DFT results

[rVV10] BiSb₃S₂Te₄ (space group R3m, No. 160): hole effective mass (harmonic mean over directions) = 0.235 m0
[r2SCAN meta-GGA] InGa₂BP₃Sb (space group Amm2, No. 38): hole effective mass (harmonic mean over directions) = 0.192 m0, maximum phonon frequency at Γ (simulation cell) = 600.5 cm-1, mixing energy relative to In₃BP₃Sb and Ga₃BP₃Sb in the Amm2 structure = 0.511 meV atom⁻¹
[DFT (PBEsol)] Rb5NaH6 (space group P-62m): hole effective mass (harmonic mean over directions) = 2.256 m0, maximum phonon frequency at Γ (simulation cell) = 799.6 cm-1, mixing energy relative to NaH and RbH in the P63/mmc structure = 25.3 meV atom⁻¹, Voigt–Reuss–Hill shear modulus = 3.51 GPa, VRH Young's modulus = 9.68 GPa, Poisson's ratio (Hill) = 0.379
[r2SCAN meta-GGA] ordered Al₀.₇₅In₀.₂₅As₀.₂₅Sb₀.₇₅ (space group Cm, No. 8): hole effective mass (harmonic mean over directions) = 0.184 m0, maximum phonon frequency at Γ (simulation cell) = 339.2 cm-1, mixing energy relative to In₄AsSb₃ and Al₄AsSb₃ in the I4̄2m structure = 3.100 meV atom⁻¹
[BEEF-vdW] CsRbNa4Cu2S4 (space group Cmmm): hole effective mass (harmonic mean over directions) = 1.741 m0, maximum phonon frequency at Γ (simulation cell) = 401.1 cm-1
[rVV10] Li₃PO₄ (space group P3̄m1, No. 164) (remark: doubtful): hole effective mass (harmonic mean over directions) = 3.264 m0
[DFT (PBEsol)] ordered Sn₀.₅Ge₀.₅S₀.₂₅Se₀.₇₅ (space group R3m, No. 160) (remark: doubtful: the gap is so narrow that the bands may be inverted): hole effective mass (harmonic mean over directions) = 0.346 m0
[DFT-LDA] ordered Cd₀.₇₅Mg₀.₂₅S₀.₂₅Te₀.₇₅ (space group P3m1, No. 156): hole effective mass (harmonic mean over directions) = 0.217 m0
[BLYP] BaYNO (space group P4/mmm, No. 123) (remark: doubtful: the gap is so narrow that the bands may be inverted): hole effective mass (harmonic mean over directions) = 0.214 m0
[DFT-LDA] FrNa₂TaO₄ (space group I4̄2m, No. 121) (remark: doubtful): hole effective mass (harmonic mean over directions) = 1.534 m0
[vdW-DF2] VAsO₅ (space group P4/nmm, No. 129): hole effective mass (harmonic mean over directions) = 1.862 m0
[DFT-LDA] MgPbP₂ (space group I4̄2d, No. 122): hole effective mass (harmonic mean over directions) = 0.163 m0, Voigt–Reuss–Hill shear modulus = 23.07 GPa, VRH Young's modulus = 60.97 GPa, stiffness matrix element C11 = 74.51 GPa, stiffness matrix element C12 = 47.46 GPa